First-principles data

the reaction HI* → H* + I* on Al/Rh-terminated RhAl(110)
functional: RPBE//rev-vdW-DF2
remark: the saddle is mainly another motion than the bond's breaking
activation barrier from the adsorbed reactant: 0.03 eV
energy of the transition state relative to the gas-phase reactant: -0.11 eV

bromine transfer from adsorbed TaBr₃ to the N-terminated ε-TaN(10-11) surface to form adsorbed TaBr₂
functional: optB88-vdW//rev-vdW-DF2
remark: the same calculation in rev-vdW-DF2 missed its lab check
activation barrier from the adsorbed reactant: 0.17 eV

reaction Sc(Cp)* → Sc* + (Cp)* on Al/Sc-terminated Al3Sc(111)
functional: rev-vdW-DF2
remark: this method missed its lab check; a much lower path may exist; DFT didn't follow the whole path
activation barrier from the adsorbed reactant: 1.83 eV

the reaction CH3CCH3* → CH3CCH2* + H* on N/Ti-terminated TiN(100)
functional: optB88-vdW//rev-vdW-DF2
remark: the same calculation in rev-vdW-DF2 missed its lab check
activation barrier from the adsorbed reactant: 0.99 eV

the reaction SiI2CH3* → CH3* + SiI2* on Si-terminated tetragonal MoSi2(112)
functional: RPBE//rev-vdW-DF2
remark: only an estimate, as no saddle converged
activation barrier from the adsorbed reactant: 1.30 eV

reaction Ni(cyclo[CCHCHCHCH])(NO)* → Ni(NO)* + cyclo[CCHCHCHCH]* on Ni/Si-terminated NiSi(111)
functional: RPBE//rev-vdW-DF2
activation barrier from the adsorbed reactant: 0.72 eV

reaction Al(hfac)(CH3)* → Al(hfac)* + CH3* on Rh(111), hfac: hexafluoroacetylacetonate
functional: optB88-vdW//rev-vdW-DF2
remark: the same calculation in rev-vdW-DF2 missed its lab check
activation barrier from the adsorbed reactant: 0.72 eV

reaction O2* → 2 O* on Ru/Si-terminated CsCl-type RuSi(110) precovered with 13.4 O per nm², slab cell with a surface area of 0.97 nm²
functional: RPBE//rev-vdW-DF2
remark: the surface itself rearranges; the layer rearranges into a higher form than its reference, and a lower one may exist; an adsorbed state may be short-lived; it may split as it lands; the layer has a lower arrangement that the search missed; may include a further rebuilding of the surface; the path may rise further; only an estimate, as no saddle converged
activation barrier from the adsorbed reactant: 0.05 eV